DFT results

With r²SCANh, we obtain for kesterite Ag2S4SiZn ((001)-plane biaxial strain: -1.5%) a calculated band gap of 2.78 eV. Experiment gives unstrained Ag2S4SiZn (monoclinic, Pc) a band gap of 3.28 eV (direct).